Calculated properties

Compound, Space group, Case, Method, Remark, Result
orthorhombic ordered In0.5Ga0.5P0.5As0.5, Pmm2, -, DFT (PBEsol), -, volume 24 Å³/atom
tetragonal CuN2NaSn, P-4m2, -, r2SCAN meta-GGA, -, volume 15 Å³/atom
YAl2N3, Cmcm, -, r2SCAN meta-GGA, -, enthalpy of formation -1.3 eV atom⁻¹
tetragonal AlO4P, I-4, -, DFT (PBE), without LO-TO splitting, highest phonon wavenumber at q = 0 (without LO–TO splitting) 1064 1/cm
Ge4S3Te, R-3m, -, HSE06 hybrid DFT, -, calculated bandgap 0.4 eV
ZrTiV2O8, C222, -, DFT-LDA, -, net magnetic moment μ 0.2 μB per atom
PbCaZrNbO6, F-43m, -, DFT (PBEsol), -, N(E) within ~0.2 eV of E_F 0.321 states/eV per atom
SnSi7C8, P3m1, +4.5% shear strain between [0001] and [1-100], DFT (PBE), -, ΔE vs. the undeformed cell 9.558 meV per atom; shearing stress 6.073 GPa